{"formula": "trigonal TaSn3S2Se6", "sg": "P3m1", "case": "S_Se^0 center (site 5 of 6), periodic cell with 36 atoms", "xc": "HSE06+D3(BJ)", "density of states N(E) averaged over approximately E_F ± 0.4 eV [states/eV per atom]": 0.171}
{"formula": "rhombohedral Co4Ga3Sn", "sg": "R-3m", "xc": "DFT (LDA)", "density of states N(E) averaged over approximately E_F ± 0.4 eV [states/eV per atom]": 0.680, "spin polarisation near the Fermi level [%]": 5.94, "highest spin magnetic moment among all atomic sites [μ_B]": 0.449}
{"formula": "tetragonal Hf2RhAu3", "sg": "P4mm", "case": "Zr_Hf center (next to 6 Au and 4 Rh), sublattice concentration 1/8", "xc": "HISS", "density of states N(E) averaged over approximately E_F ± 0.4 eV [states/eV per atom]": 0.311}
{"formula": "trigonal AuCu7Sn8", "sg": "P-3m1", "xc": "TM", "density of states N(E) averaged over approximately E_F ± 0.4 eV [states/eV per atom]": 0.333}
{"formula": "tetragonal Rh2PtIn", "sg": "I4/mmm", "case": "Zn_In center, sublattice concentration 1/8", "xc": "DFT-r2SCAN", "density of states N(E) averaged over approximately E_F ± 0.4 eV [states/eV per atom]": 1.042}
{"formula": "tetragonal Ir5Sn7", "sg": "I4mm", "xc": "DFT-r2SCAN", "density of states N(E) averaged over approximately E_F ± 0.4 eV [states/eV per atom]": 0.354}
{"formula": "Cu5Si2S7", "sg": "P1", "xc": "rMS-RPBEl", "density of states N(E) averaged over approximately E_F ± 0.4 eV [states/eV per atom]": 0.437}
{"formula": "trigonal Hf3S3Se2Te", "sg": "P3m1", "xc": "HSE06+D3(BJ)", "remark": "doubtful", "density of states N(E) averaged over approximately E_F ± 0.4 eV [states/eV per atom]": 0.123}
{"formula": "rhombohedral Ag5In", "sg": "R32", "xc": "DFT-PBEsol", "density of states N(E) averaged over approximately E_F ± 0.4 eV [states/eV per atom]": 0.264}
{"formula": "Cu4Ni", "sg": "I4/m", "xc": "rev-vdW-DF2", "density of states N(E) averaged over approximately E_F ± 0.4 eV [states/eV per atom]": 0.485}
{"formula": "BaCu2P2", "sg": "P4/nmm", "case": "neutral H interstitial, 30-atom cell", "xc": "optPBE-vdW", "density of states N(E) averaged over approximately E_F ± 0.4 eV [states/eV per atom]": 0.316}
{"formula": "alpha′-Ag3In", "case": "Ti_In center, sublattice concentration 1/8", "xc": "vdW-DF3-opt2", "density of states N(E) averaged over approximately E_F ± 0.4 eV [states/eV per atom]": 0.364}
{"formula": "B2 PdAl", "sg": "Pm-3m", "xc": "TM", "density of states N(E) averaged over approximately E_F ± 0.4 eV [states/eV per atom]": 0.343}
{"formula": "Ta3Mo2", "sg": "R-3m", "case": "Ti substituting for Ta (next to 7 Mo and 7 Ta), 1 in 21", "xc": "HSE12", "density of states N(E) averaged over approximately E_F ± 0.4 eV [states/eV per atom]": 0.609}
{"formula": "tetragonal TaIr3Al2", "sg": "P4/mmm", "case": "v_Ta^0 center, periodic cell with 24 atoms", "xc": "DFT-HSE06", "density of states N(E) averaged over approximately E_F ± 0.4 eV [states/eV per atom]": 0.312}
{"formula": "Ba2MgRuO6", "sg": "Fm-3m", "case": "Mn substituting for Ru, 1 in 4", "xc": "DFT-r2SCAN", "remark": "not the ground state", "density of states N(E) averaged over approximately E_F ± 0.4 eV [states/eV per atom]": 0.408, "spin polarisation near the Fermi level [%]": 74.34, "total spin magnetic moment of the cell [μ_B]": 7, "highest spin magnetic moment among all atomic sites [μ_B]": 2.464}
{"formula": "monoclinic Ti2Cu3Ga", "sg": "P2/m", "xc": "DFT-HSE06", "density of states N(E) averaged over approximately E_F ± 0.4 eV [states/eV per atom]": 0.400, "spin polarisation near the Fermi level [%]": -4.15, "highest spin magnetic moment among all atomic sites [μ_B]": 1.217}
{"formula": "monoclinic Ti5Sn2", "sg": "C2/m", "xc": "optB88-vdW", "density of states N(E) averaged over approximately E_F ± 0.4 eV [states/eV per atom]": 1.206}
{"formula": "NbAlF5", "sg": "C2/m", "xc": "DFT-r2SCAN", "remark": "doubtful: the average over energy may be far from the value at the Fermi level itself, and can even change the other way", "density of states N(E) averaged over approximately E_F ± 0.4 eV [states/eV per atom]": 0.726}
{"formula": "orthorhombic CaW2B6", "sg": "Immm", "case": "v_B^0 center (3-fold site), periodic cell with 27 atoms", "xc": "DFT-PBEsol", "density of states N(E) averaged over approximately E_F ± 0.4 eV [states/eV per atom]": 0.309}
{"formula": "orthorhombic UCo2Si2", "sg": "Fmmm", "case": "v_U^0 center, periodic cell with 30 atoms", "xc": "DFT-r2SCAN", "density of states N(E) averaged over approximately E_F ± 0.4 eV [states/eV per atom]": 0.708, "spin polarisation near the Fermi level [%]": -14.85, "total spin magnetic moment of the cell [μ_B]": 0.763, "highest spin magnetic moment among all atomic sites [μ_B]": 2.060}
{"formula": "rhombohedral Si6C", "sg": "R3m", "xc": "v2-sregTM", "density of states N(E) averaged over approximately E_F ± 0.4 eV [states/eV per atom]": 0.086}
{"formula": "Fe2TlSnO6", "sg": "R3", "xc": "MGGAC", "density of states N(E) averaged over approximately E_F ± 0.4 eV [states/eV per atom]": 0.456, "spin polarisation near the Fermi level [%]": -26.12, "highest spin magnetic moment among all atomic sites [μ_B]": 4.057}
{"formula": "hexagonal Sc10Sb3As3", "sg": "P-62m", "xc": "HSE12s", "density of states N(E) averaged over approximately E_F ± 0.4 eV [states/eV per atom]": 0.622}